Computed values

| Formula | Symmetry | System | Theory | Average hole effective mass (HSE06) [m_e] |
|---|---|---|---|---|
| HgGa4Sb4Te | R3m | - | HSE06 with spin-orbit coupling where it matters, averaged at 300 K, over all directions | 0.22 |
| Cu2SiTe2Se | Cmc21 | - | HSE06 with spin-orbit coupling where it matters, averaged at 300 K, over all directions | 0.72 |
| SnBeAg2S4 | I-4 | - | HSE06 with spin-orbit coupling where it matters, averaged at 300 K, over all directions | 1.14 |
| ScAsTe | Pnma | - | HSE06 with spin-orbit coupling where it matters, averaged at 300 K, over all directions | 0.36 |
| ordered Ga0.5Al0.5As0.5P0.5 | I212121 | - | HSE06 with spin-orbit coupling where it matters, averaged at 300 K, over all directions | 0.55 |
| Te17Se12 | P1 | - | HSE06 with spin-orbit coupling where it matters, averaged at 300 K, over all directions | 0.93 |
| chalcopyrite CdGeP2 | I-42d | - | HSE06 with spin-orbit coupling where it matters, averaged at 300 K, over all directions | 0.34 |
| BeCu2SiTe4 | I-4 | carriers: holes | HSE06 with spin-orbit coupling where it matters, averaged at 300 K, over all directions | 0.38 |
| Cu2GaAlSeS3 | P1 | - | HSE06 with spin-orbit coupling where it matters, averaged at 300 K, over all directions | 0.82 |
| Ga4Cu3AgTe8 | P1 | - | HSE06 with spin-orbit coupling where it matters, averaged at 300 K, over all directions | 0.40 |
| ordered ZnSnSb1.5P0.5 | C2 | - | HSE06 with spin-orbit coupling where it matters, averaged at 300 K, over all directions | 0.19 |
| ordered Sn0.125Ge0.875Te | R3m | - | HSE06 with spin-orbit coupling where it matters, averaged at 300 K, over all directions | 0.19 |